Calculated properties

α-cristobalite SiO<sub>2</sub>(101) surface with 4.9 single silanol groups per nm², band of the Si-H stretch of SiH2 bonded to two O (2 modes per cell) at the reacting site after the step O-SiH3* + H2O → O-SiH2(OH)* + H2 (earlier: SiH3(NiPr2) binds at O-H and loses NiPr2 as HNiPr2), in-plane cell area of 1.6 nm²
functional: r2SCAN+rVV10
remark: not checked against measurements; the product may have lower forms
integrated IR absorption intensity per cell, polarised along the surface normal: 40 km/mol

elementary step CH<sub>3</sub>NCH* + * → CH<sub>3</sub>NC* + H* on Rh(111)
functional: harmonic transition-state theory on optB88-vdW//rev-vdW-DF2
remark: the same calculation in rev-vdW-DF2 missed its lab check on barriers
200 °C forward rate constant, log10(k/s⁻¹): 6.2
300 °C forward rate constant, log10(k/s⁻¹): 7.5
400 °C forward rate constant, log10(k/s⁻¹): 8.5
log10 k<sub>b</sub> (s⁻¹ per site, unit coverages) at 300 °C: 4.9

bixbyite indium oxide, Nb at the In position, net charge +2, at the In lattice position having 6 O atoms 2.13 to 2.23 Å away
functional: r²SCAN
mean Bader charge on 2 O atoms at 1.9 Å from the defect centre: -1.25 e
mean Bader charge on 2 O atoms at 2.0 Å from the defect centre: -1.25 e
mean Bader charge on 2 O atoms at 2.2 Å from the defect centre: -1.29 e
mean Bader charge on 6 In atoms at 3.4 Å from the defect centre: 1.94 e
mean Bader charge on 2 O atoms at 3.8 Å from the defect centre: -1.28 e
net Bader charge of one indium atom located 3.8 Å from the centre of the defect: 1.95 e

oxygen vacancy (V_O) close to the interface between amorphous HfO<sub>2</sub> and amorphous InGaZn<sub>4</sub>O<sub>7</sub>, 0.9 Å into the amorphous InGaZn4O7 from interface 2, total charge +1, reaction: H in the O vacancy → the vacancy + H on a nearby anion
functional: r²SCAN
remark: one path at one site in one model; an end point may not be fully relaxed; only H's modes are counted; not checked against measurements
ZPE correction to the forward barrier (H): -0.066 eV
zero-point correction to the forward migration or reaction barrier for ²H: -0.046 eV
zero-point vibrational energy correction to the reverse activation barrier, ordinary hydrogen (¹H): -0.178 eV
change in reverse barrier height due to zero-point energy, D case: -0.126 eV
ΔE<sub>ZPE</sub> (reaction, H): 0.112 eV
ΔE<sub>ZPE</sub> (reaction, D): 0.080 eV

Si0.5Ge0.5(100)-(2×1), with one Cl on each dimer atom, one impact of a neutral 25 eV Ar atom, incident along the normal, on a line that passes 1.58 Å from Cl 1.9 Å above the top and 1.82 Å from Si 2.5 Å below the top, slab at 0 K, depths below the host's highest atom, negative above it
functional: r2SCAN molecular dynamics
remark: one trajectory, not a mean
shortest projectile–atom distance in the 33.3 fs snapshot: 2.16 Å
shortest projectile–atom distance in the 41.2 fs snapshot: 2.28 Å
shortest projectile–atom distance in the 85.5 fs snapshot: 2.04 Å
shortest projectile–atom distance in the 190.2 fs snapshot: 2.79 Å
shortest projectile–atom distance in the 271.2 fs snapshot: 2.69 Å
shortest projectile–atom distance in the 352.2 fs snapshot: 4.06 Å

MoF adsorbed on Mo(110) with an N precoverage of 7.1 nm⁻², in-plane cell area 1.12 nm²
functional: rev-vdW-DF2
Bader charge on the adsorbate (net): 0.82 e
work function shift upon adsorption: -0.04 eV
highest-frequency harmonic mode of the adsorbate: 647 cm^-1

aqueous cleavage of the Ge-O bond of GeH(GeH3)2-OH (a cluster model of germanium) by F⁻, associative pathway, 3 additional explicit waters, etchant concentration 1 mol/L
functional: ωB97M-V/C-PCM//B3LYP-D4
remark: this method missed its lab check; in ωB97M-V/SMD it lies below a neighboring minimum, so is no barrier from that side
ΔG(separated reactants → TS2) at 25 °C (H transfer): 63.9 kJ/mol

a 6-atom Pt cluster on bare AlN(10-10), lowest form found, unreacted with the surface
functional: GGA-PBEsol
remark: the same calculation in r2SCAN+rVV10 missed its lab check; a larger cell may hold a lower, longer shape; the program warned about an electronic state
average binding energy per atom of the supported cluster, free-atom reference (positive = bound): 5.45 eV

F-covered monoclinic ZrO<sub>2</sub>(-111), 18.0 F atoms/nm², etch step *ZrF5 + *O + HF(g) + H2O(g) → *ZrF5-F + *O-H + H2O(g) (HF splitting its H-F bond over ZrF5 and O, with H2O as the proton's relay), surface area of 1.33 nm² per cell
functional: RPBE//r2SCAN+rVV10
remark: not checked against measurements; a barrierless path may exist; a higher saddle may lie on the way; other bonds change too; the product is barely a minimum; the product isn't quite the equation's; the saddle covers only a later part of the step; the saddle covers only part of the step; the saddle may be that of another motion; the surface is metastable, as it has a lower form
reverse activation barrier relative to the adsorbed products: -0.17 eV

SiH<sub>2</sub>Cl/C54-TiSi<sub>2</sub>(111) (Si termination, Br precoverage 8.8 nm⁻²), in-plane cell area 1.36 nm²
functional: optB88-vdW//rev-vdW-DF2
remark: the same calculation in rev-vdW-DF2 missed its lab check on clean surfaces; the surface itself rearranges; the layer has a lower arrangement that the search missed; the search may have missed a lower arrangement of the layer; may include a further rebuilding of the surface; the layer is metastable
formation energy w.r.t. SiH<sub>4</sub>(g) + HCl(g) + H<sub>2</sub>(g): -0.84 eV
change in E<sub>ads</sub> with respect to the pristine surface (positive = less strongly bound): 0.51 eV

underdense amorphous InGaZnO<sub>4</sub> of density 5.53 g/cm³, Ga atom (bonded to 4 O; 3.68 Å from the defect) at an O vacancy holding two H (charge 0; as two H on metals; the missing O was bonded to 2 In, 1 Ga and 1 Zn; nearest metals Ga at 1.7 Å, Zn at 2.1 Å, In at 2.5 Å, In at 2.8 Å and Ga at 2.9 Å)
functional: LAK on r2SCAN geometries
remark: such values missed their lab check; a learned potential made the glass
⁷¹Ga C_Q: -7.8 MHz

a single C adatom on bare TaC(100)
functional: transition-state theory on RPBE with r2SCAN+rVV10's prefactor
remark: the same calculation in r2SCAN+rVV10 missed its lab check on barriers
jump rate per path along the easiest diffusion direction at 25 °C: 0.0023 s⁻¹
jump rate per path along the easiest diffusion direction at 100 °C: 3.0 s⁻¹
jump rate per path along the easiest diffusion direction at 250 °C: 11000 s⁻¹
jump rate per path along the easiest diffusion direction at 400 °C: 1e+06 s⁻¹

a single Ru adatom at a B step (with a triangular microfacet), with Ti in every third site of its edge, of Ru(0001)
functional: r2SCAN+rVV10
remark: this method missed its lab check on barriers; the adatom is metastable, as it's lower once it enters or rearranges the surface; functionals disagree on its spin; the slab's magnetism may be an artefact; the added element's arrangement is assumed
step-edge exchange barrier for downward transport, referenced to the adatom at the upper edge: 0.243 eV

reaction H<sub>2</sub>O + SiH<sub>2</sub>(OH)(SbH<sub>2</sub>) → SiH<sub>2</sub>(OH)<sub>2</sub> + SbH<sub>3</sub> in aqueous solution, un-ionized molecules at 1 M in pure water, without explicit solvation
functional: r2SCAN-D4/SMD//B3LYP-D4
remark: checked against only a few measurements
free energy of reaction ΔG<sub>r</sub> (T = 25 °C): -81.3 kJ/mol

product adduct of the vapor-phase abstraction step RhF<sub>6</sub> + SiH<sub>3</sub> → RhF<sub>5</sub> + SiH<sub>3</sub>F, triplet spin state
functional: ωB97X-D3(BJ)
scissile Rh–F bond distance: 2.11 Å
Mayer bond order (MBO) of the Rh–F bond cleaved during the reaction: 0.27
Si–F distance (bond formed in the reaction): 1.68 Å
Si-F MBO (bond formed on reaction): 0.76

interstitial H near the interface of Al2O3 on Al0.25Ga0.75N(0001), 1.4 Å into the amorphous Al2O3 from interface 1, the Ga face, (0001), of Al0.25Ga0.75N against Al2O3, bonded to 1 H at charge +1, bonded to 1 Al + 1 Ga at charge -1
functional: HSE06
remark: one site in one model; the defect moves or rebonds away from this site
net spin magnetic moment in charge state 0: 1 μ_B
length of the shortest bond formed by the H atom, with H, in the 0 charge state: 0.745 Å
Q(H) from IAO analysis, charge state 0: 0.03 e
Hirshfeld spin population of the most spin-polarized atom, Ga, charge state 0: 0.45 μ_B